compound	symmetry	system	theory	remark	result
CoAl	Pm-3m	free-standing 0.2 nm thick (110) film, 1 atomic layer, 300 K, current along [1-10]	PBEsol	not checked against measurements	Sharvin conductance per unit width with EF shifted by -0.2 eV 4.60 G₀/nm; Sharvin conductance per unit width with EF shifted by -0.1 eV 4.71 G₀/nm; Sharvin conductance per unit width with EF shifted by +0.1 eV 4.26 G₀/nm; Sharvin conductance per unit width with EF shifted by +0.2 eV 4.26 G₀/nm
cubic RhAl	Pm3̄m, No. 221	unsupported (110) film with a thickness of 1.05 nm, made, slab of 5 atomic layers, ordered H adlayer (8 atoms/nm²) on the top surface, 300 K, transport along [001]	PBEsol on rescaled r²SCAN geometries	not checked against measurements	Sharvin conductance per unit width with EF shifted by -0.2 eV 9.08 G₀/nm; Sharvin conductance per unit width with EF shifted by -0.1 eV 8.31 G₀/nm; Sharvin conductance per unit width with EF shifted by +0.1 eV 7.20 G₀/nm; Sharvin conductance per unit width with EF shifted by +0.2 eV 7.21 G₀/nm
Mo	Im-3m	free-standing 0.73 nm thick (111) film, 8 atomic layers, with 5.8 H atoms/nm² adsorbed in an ordered layer on the top face, 300 K, current along [10-1]	RPBE on rescaled r²SCAN geometries	not checked against measurements	width-normalised Sharvin conductance GSh/W 4.85 G₀/nm; ballistic conductance per unit cross-sectional area 0.512 ×10¹⁵ S/m²; Sharvin conductance per unit area relative to the bulk value 0.439; σ/σ_bulk in the constant relaxation time approximation with τ = τ_bulk 0.127; fraction of the adsorbate-free film's ballistic conductance along the same lattice direction 0.680
cubic Cu	Fm3̄m, No. 225	unsupported (111) film with a thickness of 3.1 nm, made, conduction along [12̄1] at 300 K, 15 atomic planes thick	r2SCAN	not checked against measurements	width-normalised Sharvin conductance GSh/W 43.4 G₀/nm; ballistic conductance per unit cross-sectional area 1.09 ×10¹⁵ S/m²; Sharvin conductance per unit area relative to the bulk value 0.963; σ/σ_bulk in the constant relaxation time approximation with τ = τ_bulk 0.935
hexagonal MoP	P6̄m2, No. 187	unsupported (0001) film with a thickness of 1.11 nm, made, 7 atomic layers, Mo-terminated on both sides, ordered O adlayer of 5.5 atoms/nm² on the top surface, T = 300 K, transport along [11̄00]	PBEsol on rescaled r²SCAN geometries	not checked against measurements	Sharvin conductance per unit width with EF shifted by -0.2 eV 10.1 G₀/nm; Sharvin conductance per unit width with EF shifted by -0.1 eV 9.70 G₀/nm; Sharvin conductance per unit width with EF shifted by +0.1 eV 7.12 G₀/nm; Sharvin conductance per unit width with EF shifted by +0.2 eV 6.98 G₀/nm
PtAl	P213	free-standing 1.13 nm thick (111) film, 16 atomic layers, unlike faces with the top one Pt-terminated and cut 0.87 Å above the next Al layer, 300 K, current along [1-21]	PBEsol on rescaled r²SCAN geometries	not checked against measurements	width-normalised Sharvin conductance GSh/W 3.19 G₀/nm; ballistic conductance per unit cross-sectional area 0.220 ×10¹⁵ S/m²; Sharvin conductance per unit area relative to the bulk value 1.06; σ/σ_bulk in the constant relaxation time approximation with τ = τ_bulk 0.574
hexagonal VSi₂	P6₂22, No. 180	unsupported (101̄0) film with a thickness of 0.35 nm, made, 5-layer slab, Si-terminated on both sides, outermost Si–Si interlayer spacing 0.64 Å before relaxation, transport along [0001] at 300 K	PBEsol on rescaled r²SCAN geometries	not checked against measurements; functionals differ widely on its moments	width-normalised Sharvin conductance GSh/W 2.24 G₀/nm; ballistic conductance per unit cross-sectional area 0.499 ×10¹⁵ S/m²; Sharvin conductance per unit area relative to the bulk value 1.14; σ/σ_bulk in the constant relaxation time approximation with τ = τ_bulk 1.53
orthorhombic TiSi₂	Fddd, No. 70	unsupported (001) film with a thickness of 0.64 nm, made, axes a, b, c in increasing length, film of 3 atomic layers with an ordered H adsorbate layer of 5.1 atoms per nm² on top, conduction along [100] at 300 K	RPBE on rescaled r²SCAN geometries	not checked against measurements	Sharvin conductance per unit width with EF shifted by -0.2 eV 3.74 G₀/nm; Sharvin conductance per unit width with EF shifted by -0.1 eV 3.37 G₀/nm; Sharvin conductance per unit width with EF shifted by +0.1 eV 4.25 G₀/nm; Sharvin conductance per unit width with EF shifted by +0.2 eV 5.51 G₀/nm
cubic Rh	Fm3̄m, No. 225	unsupported (110) film with a thickness of 1.35 nm, made, conduction along [001] at 300 K, 10 atomic planes thick	RPBE on rescaled r²SCAN geometries	not checked against measurements; functionals differ widely on its moments	width-normalised Sharvin conductance GSh/W 23.9 G₀/nm; ballistic conductance per unit cross-sectional area 1.36 ×10¹⁵ S/m²; Sharvin conductance per unit area relative to the bulk value 0.584; σ/σ_bulk in the constant relaxation time approximation with τ = τ_bulk 0.354
cubic Ir	Fm3̄m, No. 225	unsupported (111) film with a thickness of 1.11 nm, made, slab of 5 atomic layers, ordered N adlayer (7.8 atoms/nm²) on the top surface, 300 K, transport along [101̄]	RPBE on rescaled r²SCAN geometries	not checked against measurements	Sharvin conductance per unit width with EF shifted by -0.2 eV 19.8 G₀/nm; Sharvin conductance per unit width with EF shifted by -0.1 eV 20.6 G₀/nm; Sharvin conductance per unit width with EF shifted by +0.1 eV 19.4 G₀/nm; Sharvin conductance per unit width with EF shifted by +0.2 eV 20.0 G₀/nm
hexagonal Pd₂Si	P6̄2m, No. 189	unsupported (0001) film with a thickness of 0.19 nm, made, 1 atomic layer, both faces Pd/Si-terminated and cut 1.75 Å above the next Pd/Si layer, 300 K, current along [11-20]	PBEsol on rescaled r²SCAN geometries	not checked against measurements	Sharvin conductance per unit width with EF shifted by -0.2 eV 2.76 G₀/nm; Sharvin conductance per unit width with EF shifted by -0.1 eV 2.81 G₀/nm; Sharvin conductance per unit width with EF shifted by +0.1 eV 3.41 G₀/nm; Sharvin conductance per unit width with EF shifted by +0.2 eV 3.93 G₀/nm
cubic NiSi₂	Fm3̄m, No. 225	unsupported (111) film with a thickness of 1.24 nm, made, 12 atomic layers, Si termination top and bottom, bulk-truncated d12(Si–Ni) = 0.78 Å, ordered H adatoms (8 nm⁻²) on the top face only, 300 K, I ∥ [101̄]	PBEsol on rescaled r²SCAN geometries	not checked against measurements	width-normalised Sharvin conductance GSh/W 8.00 G₀/nm; ballistic conductance per unit cross-sectional area 0.498 ×10¹⁵ S/m²; Sharvin conductance per unit area relative to the bulk value 0.853; σ/σ_bulk in the constant relaxation time approximation with τ = τ_bulk 0.795; fraction of the adsorbate-free film's ballistic conductance along the same lattice direction 0.955
cubic Ag	Fm3̄m, No. 225	unsupported (111) film with a thickness of 0.71 nm, made, conduction along [101̄] at 300 K, 3 atomic planes thick	RPBE on rescaled r²SCAN geometries	not checked against measurements	Sharvin conductance per unit width with EF shifted by -0.2 eV 8.16 G₀/nm; Sharvin conductance per unit width with EF shifted by -0.1 eV 8.35 G₀/nm; Sharvin conductance per unit width with EF shifted by +0.1 eV 8.58 G₀/nm; Sharvin conductance per unit width with EF shifted by +0.2 eV 8.80 G₀/nm
cubic RuAl	Pm3̄m, No. 221	unsupported (100) film with a thickness of 3.13 nm, made, 21 atomic layers, Al-terminated on both sides, T = 300 K, transport along [010]	PBEsol on rescaled r²SCAN geometries	not checked against measurements	width-normalised Sharvin conductance GSh/W 44.9 G₀/nm; ballistic conductance per unit cross-sectional area 1.11 ×10¹⁵ S/m²; Sharvin conductance per unit area relative to the bulk value 0.870; σ/σ_bulk in the constant relaxation time approximation with τ = τ_bulk 0.824
tetragonal MoSi₂	I4/mmm, No. 139	unsupported (001) film with a thickness of 1.95 nm, made, [110] transport at 300 K, 15 atomic layers, two Si-terminated surfaces with an as-cut outer Si–Mo interlayer distance of 1.29 Å	PBEsol on rescaled r²SCAN geometries	not checked against measurements	Sharvin conductance per unit width with EF shifted by -0.2 eV 6.21 G₀/nm; Sharvin conductance per unit width with EF shifted by -0.1 eV 4.82 G₀/nm; Sharvin conductance per unit width with EF shifted by +0.1 eV 6.46 G₀/nm; Sharvin conductance per unit width with EF shifted by +0.2 eV 8.39 G₀/nm
tetragonal CuAl₂	I4/mcm, No. 140	unsupported (110) film with a thickness of 0.57 nm, made, 5 atomic planes, both surfaces truncated at the Al plane 1.35 Å above the next Al plane, ordered array of 4.9 N adatoms per nm² on the upper surface, current in the [001] direction at 300 K	PBEsol on rescaled r²SCAN geometries	not checked against measurements	width-normalised Sharvin conductance GSh/W 4.16 G₀/nm; ballistic conductance per unit cross-sectional area 0.569 ×10¹⁵ S/m²; Sharvin conductance per unit area relative to the bulk value 0.498; σ/σ_bulk in the constant relaxation time approximation with τ = τ_bulk 0.203; fraction of the adsorbate-free film's ballistic conductance along the same lattice direction 0.605
CoSi2	Fm-3m	free-standing 3.07 nm thick (111) film, 30 atomic layers, both faces Si-terminated and cut 0.77 Å above the next Co layer, with 8.2 F atoms/nm² adsorbed in an ordered layer on the top face, 300 K, current along [1-21]	RPBE on rescaled r²SCAN geometries	not checked against measurements	Sharvin conductance per unit width with EF shifted by -0.2 eV 30.5 G₀/nm; Sharvin conductance per unit width with EF shifted by -0.1 eV 29.8 G₀/nm; Sharvin conductance per unit width with EF shifted by +0.1 eV 25.8 G₀/nm; Sharvin conductance per unit width with EF shifted by +0.2 eV 23.5 G₀/nm
cubic ZrN	Fm3̄m, No. 225	unsupported (111) film with a thickness of 1.19 nm, made, 9 atomic layers, Zr-terminated on both sides, T = 300 K, transport along [12̄1]	RPBE on rescaled r²SCAN geometries	not checked against measurements	width-normalised Sharvin conductance GSh/W 8.24 G₀/nm; ballistic conductance per unit cross-sectional area 0.533 ×10¹⁵ S/m²; Sharvin conductance per unit area relative to the bulk value 0.476; σ/σ_bulk in the constant relaxation time approximation with τ = τ_bulk 0.196; majority-spin fraction of the ballistic conductance 40 %
orthorhombic NiSi	Pnma, No. 62	unsupported (001) film with a thickness of 0.84 nm, made, 12 atomic layers, Si termination top and bottom, bulk-truncated d12(Si–Ni) = 0.59 Å, ordered O adatoms (5.9 nm⁻²) on the top face only, 300 K, I ∥ [010]	PBEsol on rescaled r²SCAN geometries	not checked against measurements	width-normalised Sharvin conductance GSh/W 5.62 G₀/nm; ballistic conductance per unit cross-sectional area 0.523 ×10¹⁵ S/m²; Sharvin conductance per unit area relative to the bulk value 0.905; σ/σ_bulk in the constant relaxation time approximation with τ = τ_bulk 0.655
cubic RuSi	Pm3̄m, No. 221	unsupported (111) film with a thickness of 1.09 nm, made, 13 atomic layers, Si-terminated on both sides, T = 300 K, transport along [101̄]	PBEsol + non-self-consistent spin-orbit coupling on rescaled r²SCAN geometries	not checked against measurements	Sharvin conductance per unit width with EF shifted by -0.2 eV 8.33 G₀/nm; Sharvin conductance per unit width with EF shifted by -0.1 eV 7.38 G₀/nm; Sharvin conductance per unit width with EF shifted by +0.1 eV 6.17 G₀/nm; Sharvin conductance per unit width with EF shifted by +0.2 eV 6.09 G₀/nm
hexagonal Ru	P6₃/mmc, No. 194	unsupported (112̄0) film with a thickness of 1.22 nm, made, conduction along [0001] at 300 K, 9 atomic planes thick	PBEsol on rescaled r²SCAN geometries	not checked against measurements; functionals differ widely on its moments	Sharvin conductance per unit width with EF shifted by -0.2 eV 18.9 G₀/nm; Sharvin conductance per unit width with EF shifted by -0.1 eV 17.9 G₀/nm; Sharvin conductance per unit width with EF shifted by +0.1 eV 18.9 G₀/nm; Sharvin conductance per unit width with EF shifted by +0.2 eV 19.7 G₀/nm
hexagonal Os	P6₃/mmc, No. 194	unsupported (101̄0) film with a thickness of 0.71 nm, made, 6 atomic layers thick, both Os surface layers 0.79 Å above the subsurface layer as cut, current in the [12̄10] direction at 300 K	RPBE on rescaled r²SCAN geometries	not checked against measurements; functionals differ widely on its moments	Sharvin conductance per unit width with EF shifted by -0.2 eV 14.8 G₀/nm; Sharvin conductance per unit width with EF shifted by -0.1 eV 16.1 G₀/nm; Sharvin conductance per unit width with EF shifted by +0.1 eV 13.8 G₀/nm; Sharvin conductance per unit width with EF shifted by +0.2 eV 13.3 G₀/nm
cubic Co	Fm3̄m, No. 225	unsupported (111) film with a thickness of 0.2 nm, made, 1-atomic-layer slab, [12̄1] transport direction, 300 K	RPBE on rescaled PBEsol geometries	not checked against measurements	Sharvin conductance per unit width with EF shifted by -0.2 eV 7.11 G₀/nm; Sharvin conductance per unit width with EF shifted by -0.1 eV 7.31 G₀/nm; Sharvin conductance per unit width with EF shifted by +0.1 eV 8.05 G₀/nm; Sharvin conductance per unit width with EF shifted by +0.2 eV 7.99 G₀/nm
orthorhombic PtSi	Pnma, No. 62	unsupported (100) film with a thickness of 1.12 nm, made, [001] transport at 300 K, 16 atomic layers, two Si-terminated surfaces with an as-cut outer Si–Pt interlayer distance of 0.96 Å	r2SCAN	not checked against measurements	Sharvin conductance per unit width with EF shifted by -0.2 eV 3.88 G₀/nm; Sharvin conductance per unit width with EF shifted by -0.1 eV 3.43 G₀/nm; Sharvin conductance per unit width with EF shifted by +0.1 eV 4.27 G₀/nm; Sharvin conductance per unit width with EF shifted by +0.2 eV 6.34 G₀/nm